{"compound": "substitutional N on the O site in amorphous Ga-Zn-O (Ga:Zn = 1:5)", "system": "3-site average, replaced O surrounded by 1 Ga and 2 Zn", "method": "HSE06 hybrid DFT", "remark": "a learned potential made the glass; not checked against measurements, and a related check on crystals missed; a single hole may be bound too weakly", "effective correlation energy U [eV]": 0.26}
{"compound": "CH3CCC(CH3)O adsorbed on Al/Ni-terminated NiAl(110)", "method": "optB88-vdW//rev-vdW-DF2", "remark": "the same calculation in rev-vdW-DF2 missed its lab check", "adsorption energy (negative if bound) [eV]": -2.63, "formation energy (against CH4(g), H2O(g) and H2(g)) [eV]": 4.71}
{"compound": "F-terminated amorphous HfO2 (6.7 F nm⁻²)", "system": "surface Hf atom (bonded to 5 O and F, and to Cl of the adsorbate; 3.2 Å below the adsorbate-free surface's top heavy atom) beside reacted MoO2Cl2 (split into ClMoO2 (on Hf and O) and Cl (on Hf)), θ = 0.84 nm⁻²", "method": "r2SCAN+rVV10", "remark": "one small patch, and a learned potential made the glass; the surface is metastable, as it has a lower form; other products may be lower", "shortest bond length Hf-O [Å]": 2.05, "longest bond length Hf-O [Å]": 2.21, "bond length Hf-F [Å]": 2.22, "bond length Hf-Cl (to the adsorbate) [Å]": 2.46}
{"compound": "conversion of adsorbed Ru(C2H5) and adsorbed oxygen into adsorbed Ru(CH3CH) and adsorbed OH on Ru(10-11)", "method": "r2SCAN+rVV10//rev-vdW-DF2", "remark": "the same calculation in rev-vdW-DF2 missed its lab check; the barrier may be too low, as DFT didn't follow the whole path", "activation barrier from the separately adsorbed reactants [eV]": 1.51}
{"compound": "bulk MgF2", "space_group": "P42/mnm", "system": "etch reaction MgF2(s) + HBr(g) → MgFBr(g) + HF(g)", "method": "ωB97M-V//r2SCAN+rVV10", "remark": "only r2SCAN+rVV10 has a lab check's verdict", "overall reaction energy per atom removed [eV]": 3.87}
{"compound": "stack of nitrided SiO2 on 4H-SiC(11-20)", "system": "interface (1)", "method": "HSE06 hybrid DFT", "remark": "one small model of the interface; this method missed its lab check", "valence band offset (VBM of 4H-SiC less that of amorphous SiO2) [eV]": 2.53, "conduction band offset (CBM of amorphous SiO2 less that of 4H-SiC) [eV]": 1.80}
{"compound": "CH3CH2CHC(ads) on Mo3Si(110) with Si termination", "method": "rev-vdW-DF2", "shortest bond from adsorbate C to surface Si [Å]": 1.86, "shortest bond from adsorbate C to surface Mo [Å]": 2.15, "longest C-C bond length within the adsorbate [Å]": 1.53}
{"compound": "(311) twin in C11b-type WSi2", "method": "PBEsol + Landauer transport", "remark": "the same calculation in r2SCAN missed its lab check on pure metals' clean boundaries; sensitive to the cell, as the crystal has few channels", "specific resistance [fΩ m²]": 14.6, "mean electron reflection probability [%]": 67.4, "Landauer conductance per area [×10¹⁵ S/m²]": 0.04623}
{"compound": "bare AlN(11-20) surface", "system": "reaction Al(CH3)3(g) → Al(CH3)2* + CH3* (dissociative adsorption; Al(CH3)2 goes to the N atom and CH3 to the Al atom) at two bonded surface atoms (bare Al and bare N), 1.07 nm² supercell", "method": "r2SCAN+rVV10", "zero-point correction to the adsorption energy before reaction [eV]": 0.11}
{"compound": "B-Ta2O5", "space_group": "C2/c", "system": "interstitial Ru", "method": "HSE06 hybrid DFT", "remark": "a lower state may be missing; less sure for a partly filled d or f shell; the host's gap is unsure; this method missed its lab check", "transition level above valence band (+5/+4) [eV]": 1.41, "transition level below conduction band (+5/+4) [eV]": 3.35, "transition level above valence band (+4/+3) [eV]": 1.99, "transition level below conduction band (+4/+3) [eV]": 2.77, "transition level above valence band (+3/+2) [eV]": 2.27, "transition level below conduction band (+3/+2) [eV]": 2.49}
{"compound": "underdense amorphous InGaZnO4 of density 5.24 g/cm³", "system": "O atom (bonded to 1 In and 2 Ga; 3.26 Å from the defect) at an O vacancy (charge +2; the missing O was bonded to 2 Ga and 2 Zn; nearest metals Zn at 1.8 Å, Zn at 2.5 Å, Ga at 2.5 Å, Ga at 2.6 Å and Zn at 3.5 Å)", "method": "r2SCAN meta-GGA", "remark": "not checked against measurements; a learned potential made the glass; includes a lasting rearrangement of the glass; without the cell's charged background, about 0.2 eV higher per unit of positive charge; with the core hole its sign may differ", "initial-state O 1s binding-energy shift (relative to its element's mean in the defect-free film) [eV]": 0.35, "initial-state O 1s binding-energy shift (relative to the same atom without the defect) [eV]": -0.12}
{"compound": "ZnClI···AlClI2 product complex formed by gas-phase ligand exchange between ZnCl2 and AlI3", "system": "spin singlet", "method": "r2SCAN-D4//ωB97X-D3(BJ)", "remark": "not checked against measurements", "enthalpy at 298 K relative to the separated reactants [kJ/mol]": -155.1}